DFT results

When the reaction Mo(N(CH3)2)4* → Mo(CH3NCH2)(N(CH3)2)3* + H* on Si-terminated tetragonal MoSi2(112) precovered with 15.7 Si per nm² (simulation cell of 1.65 nm² in the surface plane) is calculated with rev-vdW-DF2 (remark: this method missed its lab check on clean surfaces' barriers; the surface itself rearranges; the layer rearranges into a lower form than its reference; an adsorbed state may be short-lived; the barrier may be too high, as the path starts above the reactants' lowest state; the search may have missed a lower arrangement of the layer; the layer is metastable), the ETS − EIS, with the adsorbed reactant as initial state is 1.30 eV.
When CHNH2/NiSi(010) (Ni/Si-terminated, axis convention b < a < c) is calculated with rev-vdW-DF2, the shortest adsorbate-to-substrate C–Si bond distance is 1.96 angstrom, the shortest adsorbate-to-substrate N–Ni bond distance is 2.04 angstrom, the internal C-H bond length of the adsorbate is 1.10 angstrom, the internal C-N bond length of the adsorbate is 1.50 angstrom and the internal N-H bond length of the adsorbate is 1.03 angstrom.
We ran HSE06 on single Pt vacancy in a freestanding 1T-PtSe2 monolayer (remark: depends on the cell's size; such values missed their lab check) and found that its (+/0) charge transition level above the VBM is 0.30 eV, its donor ionization energy (+/0) is 1.68 eV and its ε(+1/0) vs. vacuum is -5.83 eV.
We ran optB88-vdW//rev-vdW-DF2 on the reaction H2* → 2 H* on Ru(0001) precovered with 2.5 (Cp) per nm² (1.59 nm² cell) (remark: the same calculation in rev-vdW-DF2 missed its lab check on clean surfaces' barriers; an adsorbed state may be short-lived; the top lies below the separated reactants or products) and found that its ETS − EIS, with the adsorbed reactant as initial state is -0.02 eV.
We ran HSE06 on r²SCAN geometries on an In atom (bonded to 5 O; 2.80 Å from the defect) at interstitial H (charge -1; as a hydroxyl; nearest metals Zn at 2.3 Å, Zn at 2.4 Å, Zn at 2.4 Å, Zn at 2.5 Å and In at 2.8 Å) in amorphous In-Zn oxide (In:Zn = 1:5) (remark: such values missed their lab check, which had only other elements; a learned potential made the glass; it may ionize in a larger cell; metals trap two of the electrons, and in HSE06 such forms are almost never as stable as charge +1) and found that its ¹¹⁵In nuclear quadrupole coupling constant (C_Q) is 113 MHz.
We ran ωB97M-V//r²SCAN+rVV10 on Mo(NtBu)2(NMe2)2 adsorbed on β-Si3N4(0001) with 6.0 NH2 and 6.0 NH per nm² (intact molecule, surface coverage 0.67 nm^-2) (remark: not checked against measurements) and found that its adsorption energy, negative when adsorption is favourable is -0.87 eV.
We ran unimolecular rate theory on r²SCAN-D4//PBE0-D3(BJ) on gaseous Al(CH3)BrCl (10 Pa in 100 Pa of N2) (remark: the same calculation in ωB97M-V missed its lab check on main-group rates) and found that its log10 of the upper limit to the total single-step unimolecular decomposition rate in s⁻¹ at 100 °C is -26.9, its log10 of the upper limit to the total single-step unimolecular decomposition rate in s⁻¹ at 200 °C is -17.6, its log10 of the upper limit to the total single-step unimolecular decomposition rate in s⁻¹ at 300 °C is -11.8, its log10 of the upper limit to the total single-step unimolecular decomposition rate in s⁻¹ at 400 °C is -7.8 and its temperature at which the upper bound on the total single-step unimolecular decomposition rate constant reaches 0.01 s⁻¹ is 655 °C.
We ran PBEsol on rescaled r²SCAN geometries on a freestanding nanowire (growth direction [111], diameter 0.42 nm) of cubic intermetallic NiAl (space group Pm-3m) (6 atoms per unit cell, composition Al3Ni3, T = 300 K, transport along the wire axis) (remark: not checked against measurements) and found that its ballistic conductance is 3.17 G₀, its ballistic conductance per unit area is 1.73 ×10¹⁵ S/m², its ballistic conductance per unit area relative to bulk is 1.60 and its conductivity ratio σ/σ_bulk assuming equal, constant relaxation times is 1.59.